DFT results

crystal  symmetry  functional  formation energy per atom [eV atom⁻¹]
Bi2P4O13  C2/c  DFT-r2SCAN  -2.15
Ti2V3C4  C2/m  DFT-r2SCAN  -0.74